First-principles data

Calculations on the Sb$_{Si}$-V$_{Si}$ complex in diamond cubic elemental silicon [Fd$\bar{3}$m] (charge -2, spin 1/2, about D3d symmetry, nucleus: Si with 4 Si at 2.36 Å, 3.84 Å from the atom with the most spin, mean of 6 alike) with r2SCAN on HSE06 geometries (remark: probably depends on the cell's size; sensitive to the k-mesh; rough, as it's sensitive to the k-mesh; the isotropic part lacks core polarization) yield a Si-29 contact hyperfine constant of -5.59 MHz and an anisotropic ²⁹Si hyperfine constant b (A∥ = a + 2b) of -0.17 MHz.
Calculations on an O atom (bonded to 1 In and 3 Zn; 2.84 Å from the defect) at interstitial H (charge -1; as a hydroxyl; nearest metals Ga at 2.5 Å, Zn at 2.6 Å, Zn at 2.6 Å, In at 2.6 Å and Zn at 2.7 Å) in amorphous phase of In-Ga-Zn-O with 1:1:4 cation stoichiometry with r2SCAN meta-GGA (remark: such values missed their lab check; a learned potential made the glass; it may ionize in a larger cell; metals trap two of the electrons, and in HSE06 such forms are almost never as stable as charge +1) yield a NQCC C_Q for ¹⁷O of 0.92 MHz and an electric field gradient asymmetry parameter of 0.73.
With B2GP-PLYP-D3(BJ)//ωB97X-D3(BJ), we obtain for the gas-phase dissociative ionization e⁻ + V(NMe2)4 → V(NMe2)3⁺ + NMe2 + 2 e⁻ (remark: not checked against measurements; spin-contaminated) a thermochemical threshold at 0 K of 9.13 eV.
Calculations on the band of the Si-I stretch of I bonded to Si (mixed with the skeletal bend at SiH2 bonded to I and N; one mode per cell) at the reacting site after the step N-H* + SiH2I2 → N-SiH2I* + HI on β-Si$_{3}$N$_{4}$(0001) functionalized with NH$_{2}$ at 6.0/nm² and NH at 6.0/nm² (computational cell 1.5 nm² in area) with DFT (PBEsol) (remark: the product may have lower forms) yield an average length of the stretching bonds of 2.495 Å.
Calculations on the reaction H* + H* → H2(g) (recombinative desorption) with one atom from each of two neighbouring top atoms that aren't dimerised (GeH-H and GeH-H) on H-covered Ge(001)-2×1, strained by −3.0% in its plane (2.41 nm² cell) with transition-state theory on r2SCAN+rVV10 (remark: this method missed its lab check on barriers; a lower path may exist) yield a log₁₀ of the first-order rate constant for barrier crossing at 300 °C, in s⁻¹ of -2.9, a log₁₀ of the first-order rate constant for barrier crossing at 400 °C, in s⁻¹ of -0.1 and a log₁₀ of the first-order rate constant for barrier crossing at 500 °C, in s⁻¹ of 1.9.
Calculations on a C atom (bonded to 3 H and Al) of intact adsorbed AlMe2Cl on bare (111)-oriented iridium surface (adsorption density 0.98 nm⁻²) with r2SCAN+rVV10 (remark: partly dissociated, with a bond stretched by over 18%) yield a bond distance R(C–H) of 1.09 Å, a bond distance R(C–Al) of 1.94 Å and a perpendicular height above the outermost heavy atom of the adsorbate-free substrate of 3.7 Å.
Calculations on the substitutional-interstitial Al-H pair (Al on the Cu site) in copper [Fm$\bar{3}$m] (108-site supercell, pair separation 4.00 Å, 1 common host neighbor, H coordinated by 6 Cu) with r2SCAN meta-GGA yield a V$_{rel}$(pair) − ΣV_rel(isolated defects) of 0.0 Å³, a maximum host-atom displacement of 0.05 Å, a net Bader charge of aluminum of 1.76 e, a minimum Al-Cu distance of 2.52 Å, a displacement of Al from the ideal lattice site of 0.01 Å and a net Bader charge of hydrogen of -0.28 e.
With PBE0-D3(BJ)//ωB97X-D3(BJ), we obtain for gaseous GaCl(NMe3) (name: chloro(trimethylamine)gallium) (remark: not checked against measurements; more diffuse functions might bind the anion more; the ion is at best metastable) an anion vertical detachment energy of 0.12 eV.
Calculations on the Al vacancy on Al-terminated D023 Al3Zr(110) (unreconstructed surface, lowest-energy termination) with DFT (PBEsol) (remark: the same calculation in r2SCAN missed its lab check on pure metals' adatoms) yield a migration energy along [$\bar{1}$10] of 1.15 eV, a diffusion activation energy parallel to [$\bar{1}$10], including the defect formation energy, for the stoichiometric crystal at 300 °C of 1.86 eV, a diffusion barrier E$_{m}$ perpendicular to [$\bar{1}$10] of 1.35 eV and an E$_{f}$ + E$_{m}$, diffusion ⊥ [$\bar{1}$10], stoichiometric, 300 °C of 2.06 eV.
Calculations on YNi4Si [Cmmm] (with the a axis shorter than b) with TASK (remark: not checked against measurements) yield a ballistic-limit conductance per cross-sectional area, current crossing the (111) plane of 0.660 ×10¹⁵ S/m² and a ⟨G/A⟩ in the ballistic limit, averaged over all plane normals of 0.668 ×10¹⁵ S/m².
Calculations on an O atom (neighbours Ga at 1.76 Å (which has 4 O), Ga at 1.84 Å (4 O), Ga at 2.31 Å (5 O); 2.77 Å from the defect) at an O vacancy (charge +2; the missing O was bonded to 3 Ga; nearest metals Ga at 2.1 Å, Ga at 2.4 Å, Ga at 3.0 Å, Ga at 3.2 Å and Ga at 3.5 Å) in Ga$_{2}$O$_{3}$ (amorphous) (broadening = 1 eV, energy calibrated to expt. ZnO peak) with r2SCAN with a full core hole (remark: such values missed their lab check; a learned potential made the glass; the structure isn't a minimum in HSE06; includes a lasting rearrangement of the glass) yield a rising-edge energy at 0.25 Mb in the O K-edge absorption spectrum of 532.16 eV, a center of gravity of the O K-edge absorption from 528 to 548 eV of 538.98 eV, an E$_{peak}$ (O K-edge XAS, peak 1 of 2) of 533.8 eV and an O K-edge XAS peak position (peak 2 of 2) of 539.7 eV.
Calculations on trimethoxy(phenyl)silane adsorbed on amorphous HfO2 with 6.7 OH per nm² (1.19 nm² cell) with transition-state theory on ωB97M-V//r2SCAN+rVV10 (remark: not checked against measurements; includes a surface proton's move; one patch of a glass that a learned potential made) yield an Arrhenius activation energy E$_{a}$,des for desorption of the intact molecule, T = 250 °C of 1.61 eV, a log10 k$_{des}$ (k$_{des}$ in s⁻¹) for desorption of the intact molecule at 150 °C of 2.5, a log10 k$_{des}$ (k$_{des}$ in s⁻¹) for desorption of the intact molecule at 250 °C of 6.2, a log10 k$_{des}$ (k$_{des}$ in s⁻¹) for desorption of the intact molecule at 350 °C of 8.7 and a log10 k$_{des}$ (k$_{des}$ in s⁻¹) for desorption of the intact molecule at 450 °C of 10.5.
Calculations on the point defect H$_{Se}$ in cristobalite-like germanium(IV) selenide [I$\bar{4}$2d] with DD-RSH-CAM (remark: a charge may not be stable; this method missed its lab check on levels) yield a photoluminescence linewidth at 300 K for recombination of a conduction-band electron with the defect in charge state 0 of 0.42 eV.
Calculations on a surface Si atom (bonded to 4 Ni and Si, and to N of the adsorbate; level with the adsorbate-free surface's top heavy atom) beside intact adsorbed HNMe2 on pristine NiSi(010) in the Pnma setting with b as the smallest lattice parameter (adsorption density 0.89 nm⁻²) with RPBE ΔSCF on r2SCAN+rVV10 geometries (remark: its lab check passed, but had no case like this; the thin slab distorts; the surface is metastable, as it has a lower form) yield a BE(Si 2p3/2) relative to the Fermi edge with single-line experimental calibration of 99.88 eV and an E$_{B}$(Si 2p3/2) − E$_{B}$(substrate Si 2p3/2) of 0.21 eV.
With r2SCAN-D4//ωB97X-D3(BJ), we obtain for an intermediate of the gas-phase ligand exchange Al(CH3CH(CH3)O)(CH3)2 + Zn(C2H5)2 → Al(C2H5)(CH3)2 + Zn(CH3CH(CH3)O)(C2H5) (singlet spin state, old bonds retained alongside the new) (remark: not checked against measurements) a 298 K enthalpy referenced to the isolated reactants of -90.4 kJ/mol.
With r2SCAN meta-GGA, we obtain for the point defect Cr$_{Ba}$ in tetragonal perovskite barium metatitanate (remark: the perfect host is probably unstable at 0 K) an on-site magnetic moment of Cr in the 0 charge state, integrated over the PAW sphere of 3.23 μ_B.
Calculations on gaseous TiF (name: titanium monofluoride) with binary-encounter-Bethe (BEB) theory on Hartree-Fock orbitals with an ωB97M-V threshold (remark: not checked against measurements; Hartree-Fock's electronic state may differ from DFT's) yield a k$_{ion}$ (Maxwellian electrons, k$_{BT}$ = 2 eV) of 9.2e-16 m³/s, a k$_{ion}$ (Maxwellian electrons, k$_{BT}$ = 3 eV) of 3.9e-15 m³/s, a k$_{ion}$ (Maxwellian electrons, k$_{BT}$ = 5 eV) of 1.5e-14 m³/s and a k$_{ion}$ (Maxwellian electrons, k$_{BT}$ = 10 eV) of 5e-14 m³/s.
Calculations on a C atom (bonded to 2 H, N and C; one of 4 alike) of intact adsorbed Zr(NEtMe)4 on clean CoSi$_{2}$(111) surface with Si–Co–Si trilayer termination (adsorption density 0.91 nm⁻²) with RPBE ΔSCF on r2SCAN+rVV10 geometries (remark: not checked against measurements) yield a core-level C 1s binding-energy shift (relative to C bonded to 2 H, N and C in gaseous Zr(NEtMe)4, after adding the adsorbate-free surface's work function) of 0.04 eV.
Calculations on the splitting of the silicon model compound SiH$_{2}$F-SiH$_{3}$ at the Si-Si bond by the HF$_{2}$⁻ anion in water (extra explicit waters: 3, etchant: 1 M, mechanism: associative, path: alternative to the lowest found) with LC-ωPBE-D3(BJ)/SMD//B3LYP-D4 (remark: this method missed its lab check; rough, as a constrained structure stands in for a saddle) yield a Gibbs free energy barrier at 25 °C (largest rise from the reactants or any preceding minimum) of 88.1 kJ/mol.
With B3LYP-D4/C-PCM with no outer waters, we obtain for [Co(C$_{2}$HO$_{4}$)(H$_{2}$O)$_{5}$]⁺ dissolved in water (octahedral, quartet, ligand bound by 1 carboxyl O, protonated at carboxyl O; ligand, in any protonation state: oxalate) a Co–O(carboxyl) distance of 2.089 Å, a length of the shortest Co–OH₂ bond of 2.114 Å and a length of the longest cobalt–water bond of 2.137 Å.
With r2SCAN meta-GGA, we obtain for the In–vacancy pair moving on the Mg sublattice in periclase (magnesium monoxide) (path: the lowest for long-range travel, charge -1) (remark: a rival form or path lies close; not checked against measurements) a minimum eigenvalue of ΔP$_{ij}$ = P$_{ij}$(saddle) − ⟨P$_{ij}$(ground state)⟩, averaged over orientations, P being the elastic dipole tensor (positive for expansion) of -5.6 eV, an intermediate principal value of the saddle-point elastic dipole tensor relative to the orientation-averaged ground state (positive = expansive) of -1.9 eV and a ΔP$_{max}$, largest principal elastic dipole of the transition state after subtracting the orientation-averaged ground-state dipole (positive for dilatation of the crystal) of 16.0 eV.
With r2SCAN ΔSCF on r2SCAN+rVV10 geometries, we obtain for an O atom (in MoO2; bonded to Mo, and to 2 Al of the surface; one of 2 alike) of the adsorbed product of the step MoO2Cl* → MoO2* + Cl* (earlier: MoO2Cl2 dissociates at its bond to Cl) on bare (111)-oriented aluminum surface (adsorption density 0.91 nm⁻²) (remark: not checked against measurements; the product may have lower forms) an O 1s core-electron binding energy shift (ΔCEBE) relative to O bound to Mo in an isolated MoO$_{2}$Cl$_{2}$ molecule once the adsorbate-free substrate's work function is added of -4.16 eV, an O 1s XPS shift due to initial-state effects, relative to Mo-bound O in MoO$_{2}$Cl$_{2}$ vapor, after adding the work function of the surface without adsorbate of -2.13 eV and a screening term in ΔE$_{B}$(O 1s) relative to Mo-bound O in MoO$_{2}$Cl$_{2}$(g), with the adsorbate-free work function φ added to the Fermi-referenced E$_{B}$ of -2.03 eV.
Calculations on a-InGaZnO (In:Ga:Zn = 2:1:2) with one O atom replaced by N (O site, d(O–Ga) = 1.82, 1.85 Å and d(O–Zn) = 1.98 Å in the pristine structure, E$_{F}$ = E$_{CBM}$, chemical potentials from ½N$_{2}$ and ½O$_{2}$) with DD-PBE0 (remark: a learned potential made the glass; not checked against measurements, and a related check on crystals missed; one site in one model) yield an E$_{form}$, charge state +1 of 5.66 eV and an E$_{form}$, charge state -1 of 3.64 eV.
With r2SCAN+rVV10, we obtain for a surface Ru atom (bonded to 6 Al and 4 Ru, and to I of the adsorbate; level with the adsorbate-free surface's top heavy atom; one of 6 alike) beside reacted TiI4 (split into I3Ti (on Al and Ru) and I (on Al and Ru)) on clean RuAl(110) slab (adsorption density 1.00 nm⁻²) (remark: other products may be lower) a d$_{min}$(Ru–Al) of 2.51 Å, a longest Ru–Al bond of 2.64 Å, a min. Ru-Ru bond distance of 2.79 Å, a longest Ru-Ru bond distance of 3.17 Å and a d(Ru–I_ads) of 2.88 Å.
With HSE06 hybrid DFT, we obtain for an H interstitial near where pseudomorphic Al$_{0.25}$Ga$_{0.75}$N meets the (0001) face of GaN (0.1 Å into the Al0.25Ga0.75N from interface 2, the N face, (000-1), of GaN against Al0.25Ga0.75N, bonded to 1 Ga + 1 N at charge +1, bonded to 1 Al + 2 Ga at charge -1) (remark: one site in one model; this method missed its lab check; includes rebonding) a mass-weighted atomic displacement on charge capture or emission, ΔQ (+1/-1) of 8.7 amu^½ Å.
With HSE06 hybrid DFT, we obtain for interstitial O in amorphous In-Ga oxide (In:Ga = 1:1) (at a site where it rests at charge 0 as a peroxide ion, with O bonded to In at 2.24 Å, In at 2.39 Å, In at 2.63 Å, and O bonded to In at 2.13 Å, In at 2.17 Å, Ga at 2.34 Å, Fermi level at the conduction band minimum, against ½O2) (remark: a learned potential made the glass; not checked against measurements, and a related check on crystals missed; one site in one model) an E$_{form}$, charge state 0 of 1.07 eV and an E$_{form}$, charge state -2 of -1.13 eV.
Calculations on CH$_{2}$CHCHCH$_{2}$(a) → CH$_{2}$CHCHCH(a) + H(a) on the Mo(110) facet with RPBE//rev-vdW-DF2 yield an activation energy from the adsorbed reactant of 0.58 eV and an E$_{a}$,app (from the gas-phase reactant) of -0.92 eV.
With PBE0-D3(BJ)/SMD//B3LYP-D4, we obtain for the aqueous cleavage of the Si-O bond of Si(CH3)3-OSi(OH)3 (a cluster model of a silylated oxide or low-k film) by acetic acid (3 additional explicit water molecules, 1 M etchant, associative mechanism) (remark: this method missed its lab check) a Gibbs free energy barrier at 25 °C (largest rise from the reactants or any preceding minimum) of 121.5 kJ/mol and a common logarithm of the transition-state theory (TST) rate per bond per second in 1 molar etchant at 25 °C of -8.5.
Calculations on the point defect Ru$_{Al}$ in ScAl$_{7}$N$_{8}$ [Cm] (alloy with ordered site occupancy, 2a crystallographic site with 4 adjacent nitrogen atoms, 1.91 Å away on average, μ$_{i}$ set to the energy per atom of each pure element) with HSE06 hybrid DFT (remark: a hybrid suits this metal reservoir poorly; not checked against measurements) yield a formation energy with the Fermi level at midgap of 5.72 eV, a preferred defect charge q with the electron chemical potential at mid-gap of 0.00 e, a formation energy (charge +3, Fermi level at VBM) of 1.97 eV, a formation energy (charge +2, Fermi level at VBM) of 2.01 eV, a formation energy (charge +1, Fermi level at VBM) of 3.08 eV and a formation energy (charge 0, Fermi level at VBM) of 5.72 eV.
Calculations on a Si dangling bond (backed by two C and one N) near the interface of nitrided SiO2 on 4H-SiC(11-20) (0.6 Å into the 4H-SiC from interface 1, total charge 0, reaction: Si-H + HF → Si-F + H2) with HISS (remark: one path at one site in one model; an end point may not be fully relaxed; not checked against measurements) yield an energy of the initial state with respect to a lone neutral passivated site and a free HF molecule of 0.21 eV, an E$_{TS}$ − [E(neutral passivated site) + E(HF, gas)] of 1.61 eV and a reaction energy for infinitely separated reactants and products of -1.28 eV.
Calculations on the gas-phase ion-pair formation e⁻ + BH(NEt2) → BH⁻ + NEt2⁺ (rearranged) + e⁻ with CCSD(T)//ωB97X-D3(BJ) (remark: not checked against measurements) yield a thermochemical threshold at 0 K of 9.51 eV.
Calculations on the gas-phase dissociative ionization e⁻ + AlCl(OMe) → Al(OMe)⁺ + Cl + 2 e⁻ with B2GP-PLYP-D3(BJ)//ωB97X-D3(BJ) (remark: not checked against measurements) yield a thermochemical threshold at 0 K of 11.59 eV.